Q: What does PBEsol+D3(BJ) give for B3PAsSb (space group P3m1, trigonal)?
A: The calculated energy band gap is 0.39 eV.

Q: What does SCAN give for GeO (space group Cmce) (remark: doubtful: it includes the strain energy of another functional's geometry)?
A: The heat of formation is -1.04 eV atom⁻¹.
Measurements on GeO (phase not stated) find a formation enthalpy of -261.9 kJ/mol, or -1.357 eV/atom (298.15 K, brown form).

Task: estimate the PBEsol result for Li2ThN2 (space group P-3, trigonal) (remark: without LO-TO splitting).
Answer: ω_max(Γ) 560 1/cm

Task: estimate the r2SCAN result for InSn3 (space group Fm-3m).
Answer: cell volume per atom 27.3 Å^3/atom